monoclinic NbSeBr$_{3}$ (space group P2/c)
functional: r2SCAN+rVV10
remark: without LO-TO splitting
highest Γ-point phonon frequency: 334 cm^-1

Ba4FeTi2O10 (space group Cmce), at 300 K
functional: r2SCAN+U
median free path of the heat carriers: 12 nm
median group velocity of heat-carrying phonons: 2.5 km/s
median τ$_{ph}$ (heat carriers): 4.8 ps

cubic ordered Mg$_{0.25}$Zn$_{0.75}$Se (space group P-43m)
functional: r²SCAN
mean α$_{L}$ (100 K): 3.4 ppm/°C
mean α$_{L}$ (200 K): 6.5 ppm/°C
mean α$_{L}$ (300 K): 7.4 ppm/°C
mean α$_{L}$ (400 K): 7.8 ppm/°C
mean α$_{L}$ (500 K): 8.0 ppm/°C
mean α$_{L}$ (700 K): 8.1 ppm/°C

monoclinic NaHoNiWO$_{6}$ (space group P2$_{1}$), temp. 600 K
functional: r2SCAN+U
phonon thermal conductivity: 2.4 W/(m K)
isotope-pure lattice thermal conductivity (LTC): 2.4 W/(m K)
lattice thermal conductivity of a polycrystal with 100 nm grains: 1.9 W/(m K)
thermal diffusivity α (lattice only): 0.70 mm²/s
C$_{V}$: 3.42 MJ/(m³ K)
anharmonic linewidth/frequency (heat-capacity-weighted, %): 5.4

HfSeS (space group P3m1)
functional: r2SCAN+SOC
remark: The undoped crystal's own electrons and holes change the coefficient by 10 μV/K or more up to 10¹⁸ per cm³ at 900 K, and the second set's often at heavier doping and lower temperature too. Those values hang on the gap, and on giving electrons and holes the same relaxation time. r2SCAN usually makes a gap too narrow. HSE06 gives these bands a gap of 1.28 eV
600 K conductivity-to-relaxation-time ratio (undoped): 0.0018 ×10¹⁸ per Ω m s
900 K conductivity-to-relaxation-time ratio (undoped): 0.063 ×10¹⁸ per Ω m s

Y3TaO7 (space group Cmcm)
functional: r²SCAN
remark: has imaginary modes
electronic dielectric constant: 4.25
refractive index (RI): 2.06
birefringence: 0.044
sub-bandgap reflectance: 0.120
electronic polarisability: 18.0 Å³ per formula unit
highest LO frequency of the IR-active modes: 745 cm^-1

rhombohedral Sc$_{3}$InS$_{6}$ (space group R3), temp. 300 K
functional: r²SCAN
cubic anharmonic force as a percentage of the harmonic force at classical thermal displacements: 19
four-phonon percentage of the total scattering rate of heat-carrying phonons: 6
percent of lattice heat conduction due to interband phonon tunneling: 10

SrAu2GeSe4 (space group I222), electrons
functional: HSE06+SOC
Seebeck coefficient at 600 K and a carrier concentration of 1e+18 cm⁻³: -517 μV/K
Seebeck coefficient at 600 K and a carrier concentration of 1e+19 cm⁻³: -322 μV/K
Seebeck coefficient at 600 K and a carrier concentration of 1e+20 cm⁻³: -147 μV/K
Seebeck coefficient at 600 K and a carrier concentration of 1e+21 cm⁻³: -69 μV/K